Computed values

## cubic InAl3P4 (No. 215), F_i, ordered compound, μi set to the pure elements
r²SCAN with HSE06 band edges results
remark: a lower state may be missing; not checked against measurements
formation energy with the Fermi level at midgap: -2.70 eV
favoured charge state with the Fermi energy at the middle of the band gap: -1 e

## orthorhombic MgZnO2 (No. 26), Pt_Mg, ordered compound, μi set to the pure elements
HSE06 hybrid DFT results
remark: a hybrid suits this metal reservoir poorly; not checked against measurements
formation energy with the Fermi level at midgap: 7.45 eV
favoured charge state with the Fermi energy at the middle of the band gap: 1 e
formation energy (charge +2, Fermi level at VBM): 4.21 eV
formation energy (charge +1, Fermi level at VBM): 5.52 eV
formation energy (charge 0, Fermi level at VBM): 7.65 eV
formation energy (charge -1, Fermi level at VBM): 10.54 eV